DFT results

[PBEsol on rescaled r2SCAN geometries] titanium [P6_3/mmc] (remark: not checked against measurements): bulk ballistic conductance per area at 300 K (along [0001]) = 0.739 ×10¹⁵ S/m²